Simulation summary

compound	case	functional	remark	result
thermal ALD of CuAl2 on Al-terminated θ-CuAl2(001) from [Cu(iPr-amd)]2, then AlCl3, then H2	doses: 10 Pa for 2 s then 100 Pa for 10 s then 100 Pa for 10 s, with 5 s purges, iPr-amd: N,N'-diisopropylacetamidinate	a mean-field microkinetic model on optB88-vdW//rev-vdW-DF2 (worse than guessing on published processes)	this model missed its lab check; the precursor already loosens a ligand as it lands; the model has no sink for the precursor's carbon, so any that stays limits growth; saturation is unsure, as dense layers rebuild the surface; no growth of CuAl2, with solid AlN favoured; that may be false, as this functional puts deposition too far uphill	net areal density of Al atoms added per cycle at 100 °C -0.020 atoms/nm²; net areal density of Cu atoms added per cycle at 100 °C 0.00 atoms/nm²
thermal ALD of Ni2Al3 on Al-terminated Ni2Al3(10-11) from Ni(iPr-dad)2, then Al(CH3CH(CH2)CH3)3	doses: 10 Pa for 2 s then 100 Pa for 10 s, with 5 s purges, iPr-dad: 1,4-diisopropyl-1,4-diazabutadiene	a mean-field microkinetic model on optB88-vdW//rev-vdW-DF2 (worse than guessing on published processes)	this model missed its lab check; the precursor already loosens a ligand as it lands; the model has no sink for the precursor's carbon, so any that stays limits growth; the cycles deposit an excess of the co-reactant's metal, with solid AlN favoured; the co-reactant alone keeps depositing its own metal; not yet steady	net areal density of Al atoms added per cycle at 200 °C 3100 atoms/nm²; net areal density of Ni atoms added per cycle at 200 °C 0.00 atoms/nm²